DFT results

bare Ru(0001), surface Ru atom (bonded to 9 Ru, and to 2 C of the adsorbate; 0.2 Å above the adsorbate-free surface's top heavy atom) beside reacted tricarbonyl(1,3-cyclohexadiene)ruthenium (split into C8H8O2Ru (on Ru) and CO (on Ru)), coverage 0.99 per nm²
functional: PBEsol ΔSCF on r2SCAN+rVV10 geometries
remark: its lab check passed, but had no case like this; other products may be lower
Ru 3d5/2 binding energy (referenced to the Fermi level, calibrated to one measured line): 279.77 eV
E_B(Ru 3d5/2) − E_B(substrate Ru 3d5/2): -0.22 eV

bare RuAl(110), surface Ru atom (bonded to 6 Al and 4 Ru, and to 3 C of the adsorbate; 0.3 Å above the adsorbate-free surface's top heavy atom) beside reacted thiophene (rearranged), coverage 1.00 per nm²
functional: PBEsol ΔSCF on r2SCAN+rVV10 geometries
remark: its lab check passed, but had no case like this; its calibration, in a metal, may not carry over; other products may be lower
Ru 3d5/2 binding energy (referenced to the Fermi level, calibrated to one measured line): 279.21 eV